Within a mean-field microkinetic model on rev-vdW-DF2 (worse than guessing on published processes), thermal ALD of CuAl2 on Al/Cu-terminated θ-CuAl2(101) from [CuCl]3, then AlI3, then H2 (doses: 10 Pa for 2 s then 100 Pa for 10 s then 100 Pa for 10 s, with 5 s purges) (remark: this model missed its lab check; growth may be false or begin too cold, as the functionals may put it too far downhill; growth from the precursor alone may be false; saturation is unsure, as dense layers rebuild the surface; no growth of CuAl2) is found to have a net per-cycle Al growth at 100 °C of 0.00 atoms/nm² and a net per-cycle Cu growth at 100 °C of 0.015 atoms/nm².